Computed values

Formula, Functional, Remark, log10(kd/s⁻¹) for desorption at 200 °C, log10(kd/s⁻¹) for desorption at 300 °C, log10(kd/s⁻¹) for desorption at 400 °C
Al(CH3CH(CH2)CH3)Cl2 fragment on the aluminum/Ru-terminated RuAl(110) surface, detailed balance with unit sticking on r²SCAN+rVV10//rev-vdW-DF2, the same calculation in rev-vdW-DF2 missed its lab check on binding energies; the slab's lower magnetic state isn't used, -12.0, -6.7, -3.0
SiCl3OC(CH3)(CHC(CH3)(O)) adsorbed on Ni/Si-terminated NiSi(010) (axes b < a < c), detailed balance with unit sticking on optB88-vdW//rev-vdW-DF2, "the same calculation in rev-vdW-DF2 missed its lab check on binding energies; a lower, chelated state may have been missed", -6.0, -1.5, 1.7